CAsF₅N₂OSe₂ [P2₁/c] by HSE06+D3 -> volume 15.5 Å³ per atom
C40 WAl₂, 4 GPa by SG4 -> volume 14.8 Å³ per atom